Simulation summary

[HSE06] melt-quenched amorphous Se-As (40 at.% As, balance Se), holes trapped by the film itself (remark: this method missed its lab check; a learned potential made the glass): σ of ε(+2/+1) − E_VBM over sites = 0.36 eV, σ of ε(+1/0) − E_VBM over sites = 0.06 eV, σ of ε(+2/0) − E_VBM over sites = 0.19 eV